a collision-limit estimate on r2SCAN-D4//PBE0-D3(BJ) predicts that the gas-phase reaction BiH2(nPr) → BiH2 + nPr (remark: not checked against measurements) has an upper-bound log10 k(p→∞) at 200 °C, with k in s⁻¹ of -0.1, an upper-bound log10 k(p→∞) at 300 °C, with k in s⁻¹ of 3.2 and an upper-bound log10 k(p→∞) at 400 °C, with k in s⁻¹ of 5.5.
a collision-limit estimate on CCSD(T)//PBE0-D3(BJ) predicts that the gas-phase reaction ZnH(OMe) → ZnH + OMe (remark: not checked against measurements) has an upper-bound log10 k(p→∞) at 200 °C, with k in s⁻¹ of -24.6, an upper-bound log10 k(p→∞) at 300 °C, with k in s⁻¹ of -17.3 and an upper-bound log10 k(p→∞) at 400 °C, with k in s⁻¹ of -12.1.
a collision-limit estimate on ωB97M-V//PBE0-D3(BJ) predicts that the gas-phase reaction W(NtBu)2Et2 → W(NtBu)2Et + Et (remark: not checked against measurements) has an upper-bound log10 k(p→∞) at 200 °C, with k in s⁻¹ of -14.0, an upper-bound log10 k(p→∞) at 300 °C, with k in s⁻¹ of -8.0 and an upper-bound log10 k(p→∞) at 400 °C, with k in s⁻¹ of -3.8.
a collision-limit estimate on PBE0-D3(BJ) predicts that the gas-phase reaction BiCl2(SMe) → BiCl2 + SMe (remark: not checked against measurements) has an upper-bound log10 k(p→∞) at 200 °C, with k in s⁻¹ of -5.3, an upper-bound log10 k(p→∞) at 300 °C, with k in s⁻¹ of -1.2 and an upper-bound log10 k(p→∞) at 400 °C, with k in s⁻¹ of 1.8.
a collision-limit estimate on CCSD(T)//PBE0-D3(BJ) gives the gas-phase reaction MnCp(CO)2(PMe3) → MnCp(CO)(PMe3) + CO (remark: not checked against measurements) an upper-bound log10 k(p→∞) at 200 °C, with k in s⁻¹ of -5.0, an upper-bound log10 k(p→∞) at 300 °C, with k in s⁻¹ of -0.7 and an upper-bound log10 k(p→∞) at 400 °C, with k in s⁻¹ of 2.3.
a collision-limit estimate on PBE0-D3(BJ) gives the gas-phase reaction BCl2(NEt2) → BCl2 + NEt2 (remark: not checked against measurements) an upper-bound log10 k(p→∞) at 200 °C, with k in s⁻¹ of -35.3, an upper-bound log10 k(p→∞) at 300 °C, with k in s⁻¹ of -25.6 and an upper-bound log10 k(p→∞) at 400 °C, with k in s⁻¹ of -18.9.
a collision-limit estimate on CCSD(T)//PBE0-D3(BJ) gives the gas-phase reaction Ge(Me-amd)2 → Ge(Me-amd) + Me-amd (Me-amd: N,N'-dimethylacetamidinato) (remark: not checked against measurements; the program warned about an electronic state) an upper-bound log10 k(p→∞) at 200 °C, with k in s⁻¹ of -14.3, an upper-bound log10 k(p→∞) at 300 °C, with k in s⁻¹ of -8.1 and an upper-bound log10 k(p→∞) at 400 °C, with k in s⁻¹ of -3.8.
a collision-limit estimate on PBE0-D3(BJ) gives the gas-phase reaction CoCp(C2H4)2 → CoCp(C2H4) + C2H4 (remark: not checked against measurements; at the collision or kT/h limit) an upper-bound log10 k(p→∞) at 200 °C, with k in s⁻¹ of 13.0, an upper-bound log10 k(p→∞) at 300 °C, with k in s⁻¹ of 13.1 and an upper-bound log10 k(p→∞) at 400 °C, with k in s⁻¹ of 13.1.
a collision-limit estimate on PBE0-D3(BJ) gives the gas-phase reaction As(SiMe3)Cl2 → AsCl2 + SiMe3 (remark: not checked against measurements) an upper-bound log10 k(p→∞) at 200 °C, with k in s⁻¹ of -9.4, an upper-bound log10 k(p→∞) at 300 °C, with k in s⁻¹ of -4.4 and an upper-bound log10 k(p→∞) at 400 °C, with k in s⁻¹ of -1.0.
a collision-limit estimate on PBE0-D3(BJ) gives the gas-phase reaction Sn(NH2)2 → Sn(NH2) + NH2 (remark: not checked against measurements) an upper-bound log10 k(p→∞) at 200 °C, with k in s⁻¹ of -16.4, an upper-bound log10 k(p→∞) at 300 °C, with k in s⁻¹ of -10.6 and an upper-bound log10 k(p→∞) at 400 °C, with k in s⁻¹ of -6.5.
a collision-limit estimate on PBE0-D3(BJ) gives the gas-phase reaction GaCl3(NMe3) → GaCl3 + NMe3 (remark: not checked against measurements) an upper-bound log10 k(p→∞) at 200 °C, with k in s⁻¹ of 1.6, an upper-bound log10 k(p→∞) at 300 °C, with k in s⁻¹ of 4.6 and an upper-bound log10 k(p→∞) at 400 °C, with k in s⁻¹ of 6.6.
a collision-limit estimate on r2SCAN-D4//PBE0-D3(BJ) predicts that the gas-phase reaction BiCl2Br → BiCl2 + Br (remark: not checked against measurements) has an upper-bound log10 k(p→∞) at 200 °C, with k in s⁻¹ of -11.9, an upper-bound log10 k(p→∞) at 300 °C, with k in s⁻¹ of -7.0 and an upper-bound log10 k(p→∞) at 400 °C, with k in s⁻¹ of -3.5.